According to HSE06@PBE, a sheet of GaSe (gallium selenide) (+1.6% in-plane biaxial strain) has a calculated minimum direct energy gap of 2.651 eV.